Formula, Symmetry, System, Method, Remark, Result
dissociative electron attachment to gas-phase GeH2(OH) yielding GeH(OH)⁻ + H, -, -, ωB97M-V//ωB97X-D3(BJ), not checked against measurements, reaction threshold energy from thermochemistry at 0 K 1.21 eV
bare Ru(0001), -, "reaction Hf(NEtMe)4 → C12H31HfN4* + H* (by C-H scission; Hf(NEtMe)4 = tetrakis(ethylmethylamido)hafnium) at a full inhibitor layer of pyridine (bound by pyridine → pyridine*; 2.5 per nm²), less one molecule per cell,, 1.57 nm² cell", r2SCAN+rVV10, not checked against measurements, "energy of the transition state with respect to the separated reactants -0.73 eV; reaction barrier from the adsorbed state 0.68 eV; inhibitor-induced shift in transition-state energy (inhibited minus uninhibited surface, each at its best site) 2.73 eV; reaction energy from the separated reactants to the adsorbed products -1.28 eV"
"TiN (100), bare", -, "reaction [C5H7O2]* + Ru(PhEt)(Et-chd) → [C5H7O2]Ru(PhEt)* + Et-chd (Ru(PhEt)(Et-chd) = (1-ethyl-1,4-cyclohexadiene)(ethylbenzene)ruthenium) at a full inhibitor layer of acetylacetone (enol) (bound by Hacac → C5H7O2* + ½ H2; 3.4 per nm²), less one molecule per cell,, 1.78 nm² cell", optB88-vdW//r2SCAN+rVV10, "not checked against measurements; a higher saddle may lie on the way; from a constrained structure, not a true saddle", energy of the transition state with respect to the separated reactants 1.35 eV
AlZr, "Cmcm, #63", carbon in an interstitial position, r2SCAN meta-GGA, -, "ΔV_rel, 192-site supercell 2.8 Å^3; minimum interatomic distance between the defect atom and Al 2.09 Å"
clean (111) surface of aluminum, -, "C atom (bonded to 3 H and Al; one of 2 alike) of intact adsorbed AlMe2Cl, coverage 0.91 per nm²", r2SCAN on r2SCAN+rVV10 geometries, -, "C Bader charge (ground state) -0.71 e; final-state Bader charge of C, including the core-hole charge -1.38 e; Bader electrons gained by the adsorbate upon core-hole creation (overestimates the charge transfer) 0.59"
low-density amorphous InGaZnO4 (5.24 g/cm³), -, "O atom (bonded to 2 In and 1 Zn; to 3 In and 1 Zn without the defect; 3.07 Å from the defect) at an O vacancy (charge +2; the missing O was bonded to 1 In, 1 Ga and 1 Zn; nearest metals Zn at 2.2 Å, Ga at 3.0 Å, Zn at 3.4 Å, In at 3.4 Å and Zn at 3.4 Å)", r2SCAN meta-GGA, "not checked against measurements; a learned potential made the glass; the structure isn't a minimum in HSE06; includes a lasting rearrangement of the glass; without the cell's charged background, about 0.2 eV higher per unit of positive charge; with the core hole its sign may differ", initial-state O 1s binding energy relative to the average for oxygen in the defect-free film -0.16 eV; initial-state O 1s core-level binding energy shift relative to the same atom in the defect-free structure -0.40 eV
"SiH4 adsorbed on Co(0001), with a full layer of H in fcc hollows", -, "coverage 1.19 per nm², intact", r2SCAN+rVV10, -, "Q_Bader(adsorbate), net -0.01 e; ΔΦ -0.03 eV; adsorbate spin magnetic moment from Hirshfeld partitioning (absolute value) 0.00 μB"
MoO adspecies on the Si termination of Mo5Si3(110), -, -, rev-vdW-DF2, this method missed its lab check, "energy of formation from Mo(s), H2O(g) and H2(g) 0.23 eV"
a-SiO2 slab with 4.1 surface OH per nm², -, "reaction Mo(CO)6 → Mo(CO)5* + CO at a full inhibitor layer of butylphosphonic acid (bound by BuPO3H2 + OH* → PC4H10O3* + H2O; 3.4 per nm²), less one molecule per cell,, 1.45 nm² cell, gas at 10 Pa", transition-state theory on rev-vdW-DF2//r2SCAN+rVV10, "not checked against measurements; from a constrained structure, not a true saddle; one patch of a glass that a learned potential made; the slab has a lower form; with estimated vibrations", log10 of the forward rate constant from the adsorbed state (s⁻¹) at 250 °C -12.0
SnO2 (P42/mnm) with F on 1.04% of the O sites (5.7×10²⁰ cm⁻³), -, "periodic array of neutral dopants, at the undoped r2SCAN lattice, no spin-orbit coupling", r2SCAN meta-GGA, not checked against measurements, band velocity at EF normalised to the undoped value after correction for band folding by the dopant array 1; spectral weight of the unfolded band at the Fermi surface 99 %; F band character at EF 0.4 %; host band weight on the substitution site before doping (at the Fermi surface) 0.5 %
reaction Si2H6* → 2 SiH3* on Si-terminated hexagonal MoSi2(10-11), -, -, rev-vdW-DF2, the saddle is mainly another motion than the bond's breaking, "breaking Si–Si bond length in the transition state 2.36 Å; ν‡ (magnitude of the imaginary frequency, fixed slab) 248 cm⁻¹; net adsorbate charge at the transition state from Bader analysis -0.39 e; ZPE(TS) − ZPE(reactant state) -0.06 eV"
"SiH2(NMe2)2 adsorbed on Ir(111), with a quarter layer of O in fcc hollows (2×2)", -, "coverage 0.98 per nm², reacted: split into SiC4H12N2 (on Ir and O), H (on O) and H (on Ir), 2 Si-H bonds opened", r2SCAN+rVV10, not checked against measurements; other products may be lower, "ΔE_ads, reactive, from the gas phase (exothermic < 0) -4.82 eV"
the Ta-terminated rock-salt TaN(111) / hcp Ru(0001) junction, -, "listed from the bottom up, matched at 3:4 surface cells, strained by up to 0.2%, each crystal's close-packed rows turned from the last one's by 30°", r2SCAN meta-GGA, an idealized interface, sum of net atomic Bader charges in the bottom TaN per unit area 5.8 e/nm²; net Bader charge per unit area of the upper Ru -5.8 e/nm²
(0001) surface of graphite, -, "one impact of a neutral 66 eV Ar atom, incident along the normal, on a line that passes 0.70 Å from C at the top and 0.72 Å from C at the top, slab at 0 K, depths below the host's highest atom, negative above it", r2SCAN molecular dynamics, "one trajectory, not a mean", potential energy change ΔV at 23.8 fs along the trajectory 25.62 eV; potential energy change ΔV at 31.4 fs along the trajectory 33.47 eV; potential energy change ΔV at 135.1 fs along the trajectory 30.65 eV; potential energy change ΔV at 305.7 fs along the trajectory 22.88 eV; potential energy change ΔV at 476.9 fs along the trajectory 19.40 eV; potential energy change ΔV at 681.1 fs along the trajectory 19.00 eV
gas-phase reaction Zr(NiPr2)(OMe)3 → ZrH(OMe)3 + iPrN=CMe2, -, -, PBE0-D3(BJ), not checked against measurements, enthalpy change of the reaction at 298 K 171.7 kJ/mol; ΔS_rxn at 298 K and 1 bar 178 J/(mol K)
gaseous V(SH), -, name: (sulfanyl)vanadium, ωB97M-V without VV10//ωB97X-D3(BJ), not checked against measurements, mean electronic polarisability at zero frequency 13.4 Å^3
Hf(OiPr)4 adsorbed on amorphous Al2O3 with 7.2 OH per nm², -, "coverage 0.45 per nm², intact", r2SCAN+rVV10, "one small patch, and a learned potential made the glass; the surface is metastable, as it has a lower form", surface deformation energy 1.33 eV; adsorbate preparation energy 1.96 eV; interaction energy between the distorted adsorbate and distorted surface -6.01 eV; nonlocal vdW term of the adsorption energy -0.98 eV
isolated neutral Na–As diatomic system, -, lowest electronic state found, scalar-relativistic r2SCAN, -, HOMO energy at 0.5 Å -5.61 eV; HOMO energy at 0.6 Å -5.50 eV; HOMO energy at 0.7 Å -5.87 eV; HOMO energy at 0.8 Å -5.31 eV; HOMO energy at 0.9 Å -5.03 eV; HOMO energy at 1 Å -4.86 eV
AlCl3 on amorphous HfO2 with fluorine at 6.7 per nm², -, "coverage 0.84 per nm², intact", ωB97M-V//r2SCAN+rVV10, "not checked against measurements; one small patch, and a learned potential made the glass; the surface is metastable, as it has a lower form", adsorption energy referenced to half a gas-phase Al2Cl6 molecule -1.61 eV
polar orthorhombic Pca2_1 phase of ZrO2 with 12.5% of its cations replaced by Al plane by plane in adjacent planes normal to its a axis and 3.12% of its O sites vacant for charge compensation, -, "stress-free, Zr28Al4O62 cell, single domain, axis 1 the long one and 3 along the polarization as counted from fluorite", DFT (PBEsol), not checked against measurements; the polar phase is strongly distorted, "piezoelectric charge coefficient (d33) -4.9 pm/V; piezoelectric charge coefficient (d31) 10.0 pm/V; piezoelectric charge coefficient (d32) -12.8 pm/V; piezoelectric charge coefficient (d15) 0.1 pm/V; piezoelectric charge coefficient (d24) 19.9 pm/V; piezoelectric strain coefficient d33,f of a laterally clamped film, along c -5.65 pm/V"
"NH2/NH-terminated β-Si3N4(0001) (6.0 NH2/nm², 6.0 NH/nm²)", -, "etch step (*N)2(*NH)GeF + HCl(g) → (*N)2GeClF···*NH2 (HCl adding across the Ge-N back bond (to *NH); Ge in place of the reacting Si atom), 1.50 nm² cell", transition-state theory on HSE06-D3(BJ)//r2SCAN+rVV10, r2SCAN+rVV10 missed its lab check on barriers; a higher saddle may lie on the way, log10(r/s⁻¹) for barrier crossing per vacant site from the gas at 1 Torr and 250 °C 0.1; log10(r/s⁻¹) for barrier crossing per vacant site from the gas at 1 Torr and 600 °C 1.1
Be5Hf, "P6/mmm, #191", r2SCAN structure, HSE06 hybrid DFT, -, "ballistic-limit conductance per cross-sectional area, current crossing the (0001) plane 0.345 ×10¹⁵ S/m²; ballistic-limit conductance per cross-sectional area, current crossing the (10-10) plane 0.430 ×10¹⁵ S/m²; ballistic-limit conductance per cross-sectional area, current crossing the (11-20) plane 0.427 ×10¹⁵ S/m²; ballistic-limit conductance per cross-sectional area, current crossing the (10-11) plane 0.398 ×10¹⁵ S/m²"
the reaction Al(hfac)(CH3)2* → Al(hfac)(CH3)* + CH3* on Rh(111), -, hfac: hexafluoroacetylacetonate, harmonic transition-state theory on optB88-vdW//rev-vdW-DF2, "the same calculation in rev-vdW-DF2 missed its lab check on barriers; a bond is so stretched that an adsorbate may be little more than its pieces; the barrier may be far too high, as the path may not begin at the reactant's lowest pose; the path may not begin at the reactant's pose", lg(k_fwd/s⁻¹) at 200 °C 9.2; lg(k_fwd/s⁻¹) at 300 °C 9.8; lg(k_fwd/s⁻¹) at 400 °C 10.1
"Si(110), with one H on each top Si atom, after replacing 0.8 H per nm² by F", -, "reaction H(surface) + 1/2 F2(g) → F(surface) + 1/2 H2(g), 1.25 nm² cell", RPBE//r2SCAN+rVV10, r2SCAN+rVV10 missed its lab check on metals, mean reaction energy between zero coverage and this coverage -3.54 eV